DFT results

Within r²SCAN, Ni6AlB2 (Immm, orthorhombic) is found to have an unscreened free-carrier plasma energy ħω_p of 2.75 eV, a minimum unscreened plasma energy over polarizations of 2.32 eV, a lowest plasmon energy ħω_pl of 21.22 eV, a Q_LSP (−ε′/ε″) at 633 nm of 0.25, a solar absorptivity of the opaque material of 37 % and a daylight transmission at 10 nm thickness of 23 %. Within r2SCAN+rVV10, In3Te (Imm2, orthorhombic) is found to have an unscreened free-carrier plasma energy ħω_p of 5.30 eV, a minimum unscreened plasma energy over polarizations of 4.40 eV, a lowest plasmon energy ħω_pl of 12.24 eV, a solar absorptivity of the opaque material of 35 %, a daylight transmission at 10 nm thickness of 11 % and a hyperbolic spectral bandwidth Δ(ħω) of 0.00 eV.